compound  system  functional  remark  In 3d5/2 BE (vs. E_vac of the adsorbate-free surface, one-point calibration to experiment) [eV]
clean (110) surface of InAs  surface In atom (bonded to 3 As, and to C of the adsorbate; 0.1 Å below the adsorbate-free surface's top heavy atom) beside the adsorbed product of the step InMe3 → InMe2* + Me*, adsorption density 0.64 nm⁻²  r2SCAN ΔSCF on r2SCAN+rVV10 geometries  its lab check passed, but had no case like this; its calibration, in a metal, may not carry over; the product may have lower forms  448.68
C-type (bixbyite) In₂O₃(111) without adsorbates  surface In atom (bonded to 5 O, and to Cl of the adsorbate; 1.1 Å below the adsorbate-free surface's top heavy atom; one of 3 alike) beside reacted HfCl4 (split into Cl3Hf (on In and O) and Cl (on In)), adsorption density 0.56 nm⁻²  PBEsol ΔSCF on r2SCAN+rVV10 geometries  its lab check passed, but had no case like this; its calibration, in a metal, may not carry over; other products may be lower  449.73